Computed values

## trigonal Ni$_{2}$Al$_{3}$ in No. 164, antisite mixing between the sublattices, S$_{LRO}$ = 0.90, versus 1 for the ordered crystal and 0 for random site occupancy
PBEsol results
density of states at the Fermi level: 0.31 states/(eV atom)
energy above the perfect crystal: 0.073 eV/atom

## orthorhombic rhodium silicide (RhSi) in No. 62, freestanding 0.58-nm-diameter nanowire oriented along the [010] direction, modeled as a periodic Rh$_{3}$Si$_{3}$ cell of 6 atoms
PBEsol + non-self-consistent spin-orbit coupling on rescaled r2SCAN geometries results
density of states at the Fermi level: 0.553 states/(eV atom)

## cubic ruthenium aluminide (RuAl) in No. 221, isolated 1.48 nm thick (110) slab, thickness of 7 atomic planes
PBEsol + non-self-consistent spin-orbit coupling on rescaled r2SCAN geometries results
remark: functionals differ widely on its moments
density of states at the Fermi level: 0.794 states/(eV atom)

## cubic zirconium nitride (ZrN) in No. 225, isolated 1.19 nm thick (111) slab, 9-layer slab, Zr-terminated on both sides
r2SCAN results
remark: magnetic here, unlike the bulk, perhaps spuriously
density of states at the Fermi level: 0.433 states/(eV atom)

## cubic cobalt (Co) in No. 225, freestanding 0.46-nm-diameter nanowire oriented along the [110] direction, 4 atoms per unit cell
PBEsol results
density of states at the Fermi level: 1.50 states/(eV atom)

## cubic aluminum (Al) in No. 225, isolated 1.15 nm thick (111) slab, 5 atomic layers thick, top surface covered by an ordered hydrogen overlayer at 7.3 atoms nm⁻²
r2SCAN results
remark: the adsorbed layer is unstable against desorbing as molecules
density of states at the Fermi level (per atom of the conductor): 0.404 states/(eV atom)

## cubic iridium (Ir) in No. 225, isolated 0.77 nm thick (100) slab, 4 atomic layers thick, top surface covered by an ordered chlorine overlayer at 6.7 atoms nm⁻²
RPBE on rescaled r2SCAN geometries results
density of states at the Fermi level (per atom of the conductor): 1.46 states/(eV atom)

## orthorhombic Rh$_{2}$Si in No. 62, antisite mixing between the sublattices, S$_{LRO}$ = 0.74, versus 1 for the ordered crystal and 0 for random site occupancy
LDA on PBEsol geometries results
remark: the perfect host distorts too
density of states at the Fermi level: 0.76 states/(eV atom)
energy above the perfect crystal: 0.191 eV/atom

## hexagonal ruthenium (Ru) in No. 194, isolated 0.7 nm thick (10$\bar{1}$0) slab, 6 atomic layers thick, outermost Ru layer on each side 0.78 Å from the subsurface layer before relaxation
r2SCAN results
remark: magnetic here, unlike the bulk, perhaps spuriously; functionals differ widely on its moments
density of states at the Fermi level: 1.09 states/(eV atom)

## orthorhombic platinum silicide (PtSi) in No. 62, freestanding 0.57-nm-diameter nanowire oriented along the [010] direction, modeled as a periodic Pt$_{3}$Si$_{3}$ cell of 6 atoms
PBEsol + non-self-consistent spin-orbit coupling on rescaled r2SCAN geometries results
remark: run without spin, though it may be magnetic
density of states at the Fermi level: 0.842 states/(eV atom)

## cubic rhodium aluminide (RhAl) in No. 221, freestanding 1.84-nm-diameter nanowire oriented along the [100] direction, modeled as a periodic Al$_{30}$Rh$_{30}$ cell of 60 atoms
PBEsol on rescaled r2SCAN geometries results
density of states at the Fermi level: 0.210 states/(eV atom)

## hexagonal molybdenum phosphide (MoP) in No. 187, isolated 1.75 nm thick (0001) slab, 11-layer slab, Mo-terminated on both sides
PBEsol + non-self-consistent spin-orbit coupling on rescaled r2SCAN geometries results
density of states at the Fermi level: 0.526 states/(eV atom)